Simulation summary

PBEsol on rescaled r2SCAN geometries gives an unsupported nanowire of diameter 1.15 nm with its axis along [100], made of cubic osmium monosilicide in Pm-3m, cubic (24 atoms per unit cell, composition Os12Si12) (remark: run without spin, though it may be magnetic) a density of states at the Fermi level of 0.635 states/(eV atom).
optB86b-vdW on r2SCAN geometries predicts that Zr impurity in orthorhombic titanium disilicide in Cmcm, orthorhombic (chemical potentials bounded by the elemental phases or spontaneous vacancy formation, competing compounds not considered) (remark: the same calculation in r2SCAN missed its lab check; this route is in doubt) has an equilibrium Ea for Ti-vacancy-assisted diffusion from the ground-state site, Ti-rich of 8.09 eV and an activation energy for Ti-vacancy-mediated diffusion at equilibrium under Si-rich conditions, referenced to the most stable site of 6.39 eV.